Computed values

| Compound | Space group | Theory | Remark | Mixing energy relative to Ca3AlO and Ca3FeO in the Pm-3m structure [meV/atom] |
|---|---|---|---|---|
| Ca6AlFeO2 | Fm-3m | LDA (VWN) | doubtful: it includes the strain energy of another functional's geometry | 15.30 |